Simulation summary

We ran r2SCAN+rVV10 on a cubic SiGe(110)/cubic thallium hexachloroplatinate (110) junction and found that its work of separation is 1.07 J/m², its shortest distance across is 2.11 Å and its interface dipole is -0.337 eV.

We ran r2SCAN+rVV10 on an orthorhombic phosphorus(010)/cubic cadmium telluride (110) junction and found that its work of separation is 0.222 J/m², its shortest distance across is 3.60 Å and its interface dipole is 0.166 eV.

When the 2D heterostructure germanium selenide/indium monoselenide is calculated with HSE06 with r2SCAN's spin-orbit shift, the theoretical lower sheet's gap is 2.39 eV and the theoretical upper sheet's gap is 1.82 eV.

When Pm-3m TiTc(110) on Fddd TiSi2(010) is calculated with r2SCAN+rVV10, the work of separation is 4.05 J/m², the shortest distance across is 2.29 Å and the contact potential is 0.245 eV.

When tetragonal barium hydride iodide (001)/hexagonal tungsten diselenide (0001) is calculated with r2SCAN+rVV10 with HSE06 band edges, the valence offset (film less substrate) is -0.975 eV and the conduction offset (film less substrate) is 1.10 eV.

When cubic lead telluride (100)/cubic rubidium hexachlorostannate (100) is calculated with r2SCAN+rVV10 with HSE06 band edges, the valence offset (film less substrate) is 2.34 eV and the conduction offset (film less substrate) is -1.05 eV.

We ran r2SCAN+rVV10 on an orthorhombic V3B4(110)/fcc copper(100) junction, fit 4 and found that its work of separation is 3.41 J/m², its shortest distance across is 2.02 Å and its contact potential is 0.232 eV.

We ran r2SCAN+rVV10 on a Ti3C2Cl2 contact to monolayer α-In2Se3 (octahedral indium down) and found that its unrelaxed work of separation is 0.272 J/m², its spacing is 3.42 Å, its work function of the contact is 4.27 eV and its change of vacuum level on adding the sheet is -0.334 eV.